Simulation summary

Neutral Hf_i in Hf3ZrMn2 [P4/mmm] (relative to the pure elements, supercell of 24 atoms) was studied in HSE06 (remark: doubtful: it includes the strain energy of another functional's geometry), where its E_form equals 7.00 eV. Neutral H_i in SrNi4SbAs2 [P4/mmm] (relative to the pure elements, supercell of 32 atoms) was studied in PBEsol, where its E_form equals 0.12 eV. Within r2SCAN, neutral Va_Mg in Mg2VO3 [Immm] (relative to the pure elements, supercell of 48 atoms) is found to have an E_form of 2.29 eV. Neutral Vac_S (site 2 of 2) in CsNa2CuS2 [I4mm] (relative to the pure elements, supercell of 30 atoms) was studied in MACE-MPA-0 (machine-learned potential), where its E_form equals 3.63 eV. Neutral Vac_Ti (site 4 of 4) in Ti4GeSb7 [Pm] (relative to the pure elements, supercell of 24 atoms) was studied in HSE06 (remark: doubtful: it includes the strain energy of another functional's geometry), where its E_form equals 2.53 eV. Within vdW-DF-cx, neutral Vac_In (5-fold site) in CaPd2In7 [I4/mmm] (relative to the pure elements, supercell of 30 atoms) (remark: doubtful: it includes the strain energy of another functional's geometry) is found to have an E_form of 1.35 eV. Neutral Vac_Pd (site 5 of 5) in ZrTiPd14 [P4/mmm] (relative to the pure elements, supercell of 32 atoms) was studied in PBEsol, where its E_form equals 1.78 eV. Within HSE06, a neutral B interstitial in Mo2CoNi [I4/mmm] (32-atom cell, from the pure elements) (remark: doubtful: it includes the strain energy of another functional's geometry) is found to have an E_form of 0.18 eV. Neutral Vac_Te (site 1 of 4) in BiTe2 [C2/m] (Te-rich limit, 36-atom supercell) was studied in r2SCAN+D3(BJ) (remark: doubtful), where its E_form equals 1.34 eV. Within PBEsol, a neutral Be-on-As antisite (8-fold site) in RbBe4As3 [P4/mmm] (64-atom cell, from the pure elements) (remark: doubtful) is found to have an E_form of 1.99 eV. Within r2SCAN+SOC, neutral Vac_In (next to 4 Sb) in In3Ga3PSb5 [Pmm2] (relative to the pure elements, supercell of 24 atoms) (remark: doubtful: it includes the strain energy of another functional's geometry) is found to have an E_form of 2.46 eV. Neutral Ni_Zn (next to 10 Zn) in YNiZn11 [P-1] (relative to the pure elements, supercell of 26 atoms) was studied in r2SCAN, where its E_form equals -0.39 eV. Within WC, a neutral H interstitial in Ag4Al3 [R3] (28-atom cell, Ag-rich) (remark: doubtful: it includes the strain energy of another functional's geometry) is found to have an E_form of 0.64 eV. Within PBEsol, a neutral P vacancy in EuAgP [P63/mmc] (24-atom cell, from the pure elements) is found to have an E_form of 3.03 eV. Within PBEsol, a neutral In vacancy (site 2 of 6) in In6Al2P5As3 [P1] (32-atom cell, from the pure elements) (remark: doubtful) is found to have an E_form of 3.71 eV. Within r2SCAN+SOC, neutral Vac_Y in Y4Sn3 [I-43d] (Y-rich limit, 28-atom supercell) (remark: doubtful: it includes the strain energy of another functional's geometry) is found to have an E_form of 3.18 eV. Within HSE06, neutral Mg_Au in MgAu2Bi [P4/mmm] (relative to the pure elements, supercell of 32 atoms) (remark: doubtful: it includes the strain energy of another functional's geometry) is found to have an E_form of 0.12 eV. Within mBEEF, neutral F_i in Hf2ZrTiSe8 [P3m1] (relative to the pure elements, supercell of 36 atoms) (remark: doubtful: it includes the strain energy of another functional's geometry) is found to have an E_form of -1.48 eV. Neutral Vac_Zn in Cd2Zn2S3Se [Amm2] (relative to the pure elements, supercell of 32 atoms) was studied in r2SCAN+rVV10, where its E_form equals 4.21 eV. A neutral Ni vacancy (site 1 of 3) in ScNi7 [P-6m2] (24-atom cell, Sc-rich) was studied in HSE06 (remark: doubtful: it includes the strain energy of another functional's geometry), where its E_form equals 1.31 eV. Within PBEsol, neutral Vac_Si in TaNbSi2P2 [P4mm] (relative to the pure elements, supercell of 24 atoms) is found to have an E_form of 1.83 eV. Neutral Rh_La in La4Rh3 [I-43d] (La-rich limit, 28-atom supercell) was studied in PET-OMAD-S (machine-learned potential), where its E_form equals 3.18 eV. A neutral W vacancy in Co2WSi3 [P-4m2] (24-atom cell, from the pure elements) was studied in r2SCAN, where its E_form equals 2.23 eV. Within LDA, neutral Vac_Y (5-fold site) in Y8CTe3S3 [R-3m] (relative to the pure elements, supercell of 30 atoms) (remark: doubtful: it includes the strain energy of another functional's geometry) is found to have an E_form of 2.41 eV. Neutral As_In in InAl3AsSb3 [Amm2] (relative to the pure elements, supercell of 32 atoms) was studied in LDA (remark: doubtful: it includes the strain energy of another functional's geometry), where its E_form equals 1.48 eV. Neutral Vac_Ca (site 1 of 2) in Ca3AsP2 [P-62m] (relative to the pure elements, supercell of 36 atoms) was studied in r2SCAN, where its E_form equals 4.36 eV. Within MACE-MPA-0 (machine-learned potential), a neutral S vacancy (next to 1 Sn and 2 Ta) in TaSn2S4Se2 [C2/m] (27-atom cell, from the pure elements) (remark: doubtful: it includes the strain energy of another functional's geometry) is found to have an E_form of 1.64 eV. Neutral Vac_Li in CsLiMgS2 [I-4m2] (relative to the pure elements, supercell of 25 atoms) was studied in r2SCAN, where its E_form equals 3.81 eV. Neutral Vac_Ag in AgCuHgGeTe4 [I-4] (relative to the pure elements, supercell of 32 atoms) was studied in PET-MAD-S 1.6+D3(BJ) (machine-learned potential), where its E_form equals 0.31 eV. Neutral Cl_i in K2TlSbCl6 [R3] (relative to the pure elements, supercell of 30 atoms) was studied in LDA (remark: doubtful: it includes the strain energy of another functional's geometry), where its E_form equals -0.22 eV. Neutral Se_i in Zr6CoSe2 [P31m] (relative to the pure elements, supercell of 27 atoms) was studied in HSE06 (remark: doubtful: it includes the strain energy of another functional's geometry), where its E_form equals 2.32 eV. Within PBEsol, neutral Vac_Zn (next to 4 Al and 8 Zn) in Zn7Al [C2/m] (Al-rich limit, 32-atom supercell) (remark: doubtful) is found to have an E_form of 0.43 eV.